First-principles data

[DFT-HSE06] RuAsTe in P21/c, (001) surface, 14.7 Å film: workfunction = 4.63 eV
[TASK] trigonal CsTlTe in P3m1: hole conductivity effective mass (directional harmonic mean) = 1.520 m₀